DFT results

Te substituting for Nb in tetragonal YNbO4 [I41/a] (10% Te) was studied in PBEsol (remark: doubtful), where its theoretical largest energy gap near the Fermi level equals 1.669 eV. As measured, undoped YNbO4 (C2/c) has an optical gap of 4.4 eV (luminescence excitation spectrum).
Within PBEsol, Ge8Se2TeS5 [Cm] is found to have a mean separation ⟨d⟩ between tellurium and its 6 closest neighbors of 2.832 angstrom and a mean separation ⟨d⟩ between sulfur and its 6 closest neighbors of 2.785 angstrom.
A (10-10) film of MgIn2As2 (about 10 Å thick (on the ordered crystal's own axes), with Ga for the outermost In) was studied in r2SCAN (remark: doubtful), where its electronic density of states near the Fermi level (within about 0.2 eV) equals 0.553 states/eV per atom.
Within DD-RSH-CAM, Sb substituting for S (next to 1 S) in BaPd2S4 [P21/m] (1 in 16) is found to have a total spin magnetic moment of the cell of 1 μ_B.
Ta incorporated on the Sc sublattice in Sc2MoSi2 [#127] (substituted fraction x = 1/12) was studied in r2SCAN+SOC, where its electronic density of states near the Fermi level (within about 0.4 eV) equals 0.535 states/eV per atom.
Nb incorporated on the Ta sublattice (site 1 of 4) in Ta15W [#221] (substituted fraction x = 1/30) was studied in rev-vdW-DF2 (remark: doubtful: it includes the strain energy of another functional's geometry), where its substitution energy E_sub equals 0.02 eV.
the aluminum antimonide(100) surface [#136] (18.7 Å slab) was studied in BLYP (remark: doubtful: it includes the strain energy of another functional's geometry), where its E_surf equals 0.47 J/m².
the Rb2TlBr3(010) surface [#71] (10.1 Å slab) was studied in HSE06, where its theoretical direct band gap equals 4.793 eV.
MgIn2Ga2 [P4/mbm] was studied in WC, where its electronic density of states near the Fermi level (within about 0.2 eV) equals 0.497 states/eV per atom.
The (110) surface of K2NaRhF6 [Fm-3m] (5.9 Å film) was studied in HSE06, where its E_surf equals 0.44 J/m².
Within optB88-vdW, a neutral Sc vacancy in CaScIn6 [P4/mmm] (32-atom cell, from the pure elements) (remark: doubtful: it includes the strain energy of another functional's geometry) is found to have a ΔE_f of 1.41 eV.
Within r2SCAN, TiVInC [#186] is found to have a V/N of 14.1 A^3/atom.
Hg incorporated on the In sublattice in Ce3InC [#166] (substituted fraction x = 1/7) was studied in PBEsol, where its electronic density of states near the Fermi level (within about 0.4 eV) equals 3.085 states/eV per atom, its DOS spin polarization near E_F equals 30.22 %, its total spin magnetic moment of the cell equals 9.717 μ_B and its largest atomic spin magnetic moment equals 0.368 μ_B.
Neutral Sr on the Bi site (4-fold site) in SrPd2Bi2 [#2] (30-atom supercell, referenced to the pure elements) was studied in r2SCAN, where its ΔE_f equals -0.39 eV.
The (100) surface of Ca2PtO4 [Pbam] (11.4 Å film) was studied in r2SCAN, where its ionisation energy equals 4.36 eV.
Ta3AlC2 MAX phase was studied in r2SCAN+SOC, where its electronic density of states near the Fermi level (within about 0.4 eV) equals 0.171 states/eV per atom.